formula & space group & system & method & remark & result \\
\hline
tetragonal BeLiVO4 & I-4 & +2.25% (100) biaxial strain & DFT (r2SCAN) & - & lattice constant c 7.802 Å; density 2.744 g/cm³; mean distance to the nearest neighbour 1.706 Å; shortest distance from Li to its first shell of neighbours 2.056 Å; longest distance from Li to its first shell of neighbours 2.070 Å; strain normal to the (100) plane -1.563 % \\
tetragonal Cu4TiTe4 & I-42m & - & DFT (r2SCAN) & - & volume 23.8 Å³/atom \\
rhombohedral Sr7CaN4 & R3m & - & DFT-PBEsol & without LO-TO splitting & highest zone-center phonon 411 cm-1 \\
Ag2AlBS4 & I-4 & +1.5% biaxial strain in the (001) plane, other dimensions held & DFT-PBEsol & - & static dielectric constant 9.5 \\
tetragonal Fe2AlSi & P4/mmm & -2.4% (100) biaxial strain & DFT (LDA) & - & density of states within about 0.2 eV of the Fermi level 0.787 states/eV per atom; mean Fermi velocity 3.024 10⁵ m/s; energy relative to the unstrained cell 16.32 meV/atom; mean in-plane stress, positive in tension -10.97 GPa \\
cubic FrCsAgAlCl6 & F-43m & - & DFT-PBEsol & - & formation energy -1.57 eV/atom \\
rhombohedral Al8As5Sb3 & R3m & - & optPBE-vdW & doubtful: it includes the strain energy of another functional's geometry & formation energy -0.39 eV/atom \\
rutile GeO2 & - & -2% [001] uniaxial strain & AM05 & - & energy relative to the unstrained cell 5.265 meV/atom; uniaxial stress, positive in tension -8.941 GPa \\
tetragonal Sr2Ge3Al5 & P-4m2 & - & DFT (r2SCAN) & - & volume 22.3 Å³/atom \\
In2Al3GaAs4P2 & Cm & - & hybrid DFT (HSE06) & - & shortest distance from P to its first shell of neighbours 2.446 Å; longest distance from P to its first shell of neighbours 2.559 Å \\
rhombohedral PdPbF6 & R-3 & - & DFT (r2SCAN) & - & calculated band gap 2.02 eV \\
hexagonal graphite (C) & - & +1.2% [11-20]/[0001] shear strain & DFT (LDA) & - & energy relative to the unstrained cell 0.019 meV/atom; shear stress 0.059 GPa \\